First-principles data

## HfF<sub>4</sub> (amorphous), reaction Hf(CO)2* + 4 F* → Hf vacancy + HfF4(CO)2(g) at a top Hf atom (originally bonded to 6 F), 1.39 nm² cell
HSE06-D3(BJ)//r2SCAN+rVV10 results
remark: not checked against measurements; a state may be metastable; one site of one small amorphous model
desorption energy (E<sub>des</sub>) of the etch product: 2.63 eV

## AlN(0001), with three F for every four top Al atoms, reaction AlCl* + F* + HCl(g) → AlCl2* + HF(g) at a top Al atom (originally bonded to 3 N and 3 F), 1.33 nm² cell
HSE06-D3(BJ)//r2SCAN+rVV10 results
remark: not checked against measurements; the polar slab has an unscreened field
ΔE<sub>uptake</sub> of the ligand: -0.30 eV

## InGaZnO<sub>4</sub> in the amorphous state, O atom (bonded to 2 In, 1 Ga and 1 Zn; 2.86 Å from the defect) at an O vacancy (charge +2; the missing O was bonded to 2 In and 2 Zn; nearest metals Zn at 2.0 Å, In at 2.2 Å, In at 2.5 Å, Zn at 2.6 Å and Ga at 3.1 Å)
HSE06 on r2SCAN geometries results
remark: such values missed their lab check; a learned potential made the glass; includes a lasting rearrangement of the glass
¹⁷O NMR quadrupolar coupling parameter C_Q: -1.40 MHz

## bare Ru(0001) slab, surface Ru atom (bonded to 9 Ru, and to Si of the adsorbate; level with the adsorbate-free surface's top heavy atom; one of 3 alike) beside intact adsorbed SiF2, coverage 0.99 per nm²
r2SCAN+rVV10 results
shortest Ru–Ru bond length: 2.61 angstrom
length of the longest ruthenium–ruthenium bond: 2.80 angstrom
bond length between surface Ru and adsorbate Si: 2.36 angstrom

## (Y, Nb) co-doped monoclinic ZrO<sub>2</sub> (P21/c) with 6.25% Y and 6.25% Nb on the cation sites, clamped to the polar phase's (001) plane at -2% biaxial strain, in its own lowest orientation, one quasi-random Zr28Y2Nb2O64 cell
DFT-LDA results
remark: not checked against measurements
⟨ε^S⟩, static relative permittivity: 19.1
static ε^S<sub>33</sub> in the film frame, long axis along the normal and twofold axis in the plane: 16.0
orientationally averaged ε<sub>∞</sub>: 5.39
lowest principal static dielectric constant at constant strain: 15.8
middle principal static relative permittivity at fixed strain: 20.2
maximum principal static dielectric constant, strain-clamped: 21.4

## tetragonal (P42/nmc) Hf0.5Zr0.5O2 with Si on 6.25% of the cation sites, clamped to the polar phase's (001) plane at 0% biaxial strain, in its own lowest orientation, one quasi-random Hf15Zr15Si2O64 cell
DFT-LDA results
remark: not checked against measurements; the tetragonal cell is distorted, and is tetragonal only on average
orientationally averaged ε<sub>∞</sub>: 5.19

## SF4 adsorbed on bare TiN(100), coverage 0.86 per nm², reacted: split into SF (on Ti) and 3 × F (on Ti), 3 S-F bonds opened
rev-vdW-DF2 results
shortest bond from adsorbate F to surface Ti: 1.80 angstrom

## 4H-SiC, S on the Si site, 4H polytype, charge +2, on the Si site with 4 C at 1.88 to 1.89 Å, atom: Si with 4 C at 1.86 to 1.95 Å, 3.1 Å from the defect
r2SCAN ΔSCF results
remark: such values missed their lab check; the frozen core may make Si's shifts 10 to 20% too large
Si 2p binding energy shift with respect to the corresponding site in the pristine bulk: 0.96 eV
Si 2p BE shift referenced to the mean over Si sites in the pristine host: 0.94 eV
initial-state Si 2p binding-energy shift with respect to the corresponding site in the pristine crystal: 0.96 eV
final-state contribution to the Si 2p core-level shift relative to the same site in the perfect crystal: 0.00 eV

## gaseous SiCpMe, name: (cyclopentadienyl)(methyl)silicon
ωB97M-V//ωB97X-D3(BJ) results
Si(3p) character of the attached electron's orbital in the anion's rearranged structure: 90 %
C(2p) character of the attached electron's orbital in the anion's rearranged structure: 4 %
H(1s) character of the attached electron's orbital in the anion's rearranged structure: 4 %
⟨r²⟩^(1/2) of the extra electron's orbital in the rearranged anion: 2.1 angstrom

## SiMe3F adsorbed on bare NiSi(010), in the setting Pnma, whose b is the shortest axis, coverage 0.89 per nm², intact
r2SCAN+rVV10 results
remark: the thin slab distorts; the surface is metastable, as it has a lower form; at best metastable, as a reacted form is lower in r2SCAN+rVV10
deformation energy of the surface: 0.03 eV
adsorbate strain energy (distortion/interaction analysis): 0.03 eV
interaction energy between the deformed adsorbate and the deformed surface: -0.61 eV
nonlocal dispersion contribution to the adsorption energy: -0.32 eV

## gaseous Mg(EtCp), name: (ethylcyclopentadienyl)magnesium
ωB97M-V//ωB97X-D3(BJ) results
Mg 3s contribution to the orbital occupied by the extra electron at the optimized anion geometry: 89 %
fraction of the excess-electron orbital not spanned by the occupied free-atom shells at the anion equilibrium geometry: 8 %
r.m.s. radius of the attached electron's orbital in the geometry-optimised anion: 2.3 angstrom

## Al(CH<sub>3</sub>)<sub>3</sub>Cl adsorbed on CoAl(110) exposing both Al and Co atoms
rev-vdW-DF2 results
remark: this method missed its lab check; some starts fell apart, so it may be short-lived
formation energy relative to Al(s), CH<sub>4</sub>(g), HCl(g) and H<sub>2</sub>(g): -0.17 eV